diffusion of the Ti self-interstitial along the (101) twin boundary in C54 TiSi2, axis convention a < b < c (shortest to longest)
functional: RPBE
remark: not checked against measurements
defect segregation energy with respect to bulk TiSi₂ (negative = bound): -0.01 eV